crystal & symmetry & system & theory & remark & result \\
\hline
AuBPAs & #25 & - & PET-OMat-S (machine-learned potential) & without LO-TO splitting & highest zone-center phonon 700 cm⁻¹ \\
Si3CGe2 & #119 & -3.6% uniaxial strain along [110] & PET-OMAD-S (machine-learned potential) & - & lowest optical phonon at the zone centre (negative if imaginary) 90.67 cm⁻¹ \\